{"formula": "B₂Ru₅ScTa₂", "sg": "#65", "xc": "DFT (r2SCAN)", "unscreened plasma energy of the conduction electrons [eV]": 2.56, "minimum unscreened ħω_p over polarizations [eV]": 2.28, "lowest plasmon energy [eV]": 22.56, "opaque-surface solar absorptance α_sol [%]": 48, "visible light transmittance of a 10 nm film [%]": 14, "width of the hyperbolic region [eV]": 0.00}
{"formula": "Ge₃Li₂Sr₂", "sg": "#63", "xc": "DFT (r2SCAN)", "unscreened plasma energy of the conduction electrons [eV]": 2.59, "minimum unscreened ħω_p over polarizations [eV]": 1.93, "lowest plasmon energy [eV]": 12.82, "opaque-surface solar absorptance α_sol [%]": 61, "visible light transmittance of a 10 nm film [%]": 43, "width of the hyperbolic region [eV]": 0.00}
{"formula": "Rh₆Sc₅Y", "sg": "#65", "xc": "DFT (r2SCAN)", "unscreened plasma energy of the conduction electrons [eV]": 4.49, "minimum unscreened ħω_p over polarizations [eV]": 4.37, "lowest plasmon energy [eV]": 11.04, "−ε_1/ε_2 at 633 nm": 0.51, "opaque-surface solar absorptance α_sol [%]": 41, "visible light transmittance of a 10 nm film [%]": 46}
{"formula": "B₂CoIrSc", "sg": "#119", "xc": "DFT (r2SCAN)", "unscreened plasma energy of the conduction electrons [eV]": 5.15, "minimum unscreened ħω_p over polarizations [eV]": 4.50, "lowest plasmon energy [eV]": 19.76, "opaque-surface solar absorptance α_sol [%]": 44, "visible light transmittance of a 10 nm film [%]": 22, "width of the hyperbolic region [eV]": 0.00}
{"formula": "Rb8PaO6", "sg": "R-3", "xc": "r²SCAN+rVV10", "unscreened plasma energy of the conduction electrons [eV]": 1.39, "minimum unscreened ħω_p over polarizations [eV]": 0.05, "lowest plasmon energy [eV]": 0.98, "interband transition threshold [eV]": 4.67, "above-plasmon transparency window width [eV]": 3.69, "opaque-surface solar absorptance α_sol [%]": 87}
{"formula": "Hf₂Pt₉Ti", "sg": "#123", "xc": "DFT (r2SCAN)", "unscreened plasma energy of the conduction electrons [eV]": 1.97, "minimum unscreened ħω_p over polarizations [eV]": 1.74, "opaque-surface solar absorptance α_sol [%]": 43, "visible light transmittance of a 10 nm film [%]": 11, "width of the hyperbolic region [eV]": 0.00, "average interband ε₂ between 800 and 2500 nm": 20}
{"formula": "La₂Pd₂Sc", "sg": "#127", "xc": "DFT (r2SCAN)", "unscreened plasma energy of the conduction electrons [eV]": 2.75, "minimum unscreened ħω_p over polarizations [eV]": 2.47, "lowest plasmon energy [eV]": 10.74, "−ε_1/ε_2 at 633 nm": 0.11, "opaque-surface solar absorptance α_sol [%]": 42, "visible light transmittance of a 10 nm film [%]": 28}
{"formula": "AsOPtSr₄", "sg": "#107", "xc": "r²SCAN+rVV10", "unscreened plasma energy of the conduction electrons [eV]": 2.21, "minimum unscreened ħω_p over polarizations [eV]": 0.44, "lowest plasmon energy [eV]": 7.04, "interband transition threshold [eV]": 0.33, "opaque-surface solar absorptance α_sol [%]": 70, "visible light transmittance of a 10 nm film [%]": 53}
{"formula": "La2Pd4GaAl3", "sg": "P-4m2", "xc": "DFT (r2SCAN)", "unscreened plasma energy of the conduction electrons [eV]": 4.30, "minimum unscreened ħω_p over polarizations [eV]": 2.60, "lowest plasmon energy [eV]": 12.23, "−ε_1/ε_2 at 633 nm": 0.76, "opaque-surface solar absorptance α_sol [%]": 33, "visible light transmittance of a 10 nm film [%]": 37}
{"formula": "MgN₆Sc₂Ta₃", "sg": "#12", "xc": "DFT (r2SCAN)", "unscreened plasma energy of the conduction electrons [eV]": 3.81, "minimum unscreened ħω_p over polarizations [eV]": 2.86, "lowest plasmon energy [eV]": 14.79, "−ε_1/ε_2 at 633 nm": 0.28, "opaque-surface solar absorptance α_sol [%]": 43, "visible light transmittance of a 10 nm film [%]": 35}
{"formula": "AlRh₃Sc₂", "sg": "#65", "xc": "DFT (r2SCAN)", "unscreened plasma energy of the conduction electrons [eV]": 2.36, "minimum unscreened ħω_p over polarizations [eV]": 2.31, "lowest plasmon energy [eV]": 14.08, "−ε_1/ε_2 at 633 nm": 0.18, "opaque-surface solar absorptance α_sol [%]": 44, "visible light transmittance of a 10 nm film [%]": 34}
{"formula": "Zr8C3N2", "sg": "C2/m", "xc": "DFT (r2SCAN)", "unscreened plasma energy of the conduction electrons [eV]": 2.83, "minimum unscreened ħω_p over polarizations [eV]": 2.02, "lowest plasmon energy [eV]": 16.78, "−ε_1/ε_2 at 633 nm": 0.05, "opaque-surface solar absorptance α_sol [%]": 48, "visible light transmittance of a 10 nm film [%]": 31}
{"formula": "Ga₂Si₂Sr", "sg": "#164", "xc": "DFT (r2SCAN)", "unscreened plasma energy of the conduction electrons [eV]": 2.69, "minimum unscreened ħω_p over polarizations [eV]": 2.19, "lowest plasmon energy [eV]": 0.74, "above-plasmon transparency window width [eV]": 0.00, "opaque-surface solar absorptance α_sol [%]": 54, "visible light transmittance of a 10 nm film [%]": 27}
{"formula": "CSn₃Zr₅", "sg": "#193", "xc": "DFT (r2SCAN)", "unscreened plasma energy of the conduction electrons [eV]": 2.65, "minimum unscreened ħω_p over polarizations [eV]": 2.13, "lowest plasmon energy [eV]": 16.87, "opaque-surface solar absorptance α_sol [%]": 50, "visible light transmittance of a 10 nm film [%]": 23, "width of the hyperbolic region [eV]": 0.00}
{"formula": "B₂CRh₂Sm", "sg": "#139", "xc": "DFT (r2SCAN)", "unscreened plasma energy of the conduction electrons [eV]": 4.68, "minimum unscreened ħω_p over polarizations [eV]": 4.36, "lowest plasmon energy [eV]": 14.61, "opaque-surface solar absorptance α_sol [%]": 46, "visible light transmittance of a 10 nm film [%]": 25, "width of the hyperbolic region [eV]": 0.00}
{"formula": "GaPd₅Sb", "sg": "#123", "xc": "DFT (r2SCAN)", "unscreened plasma energy of the conduction electrons [eV]": 3.39, "minimum unscreened ħω_p over polarizations [eV]": 3.04, "−ε_1/ε_2 at 633 nm": 0.55, "opaque-surface solar absorptance α_sol [%]": 34, "visible light transmittance of a 10 nm film [%]": 20, "width of the hyperbolic region [eV]": 0.00}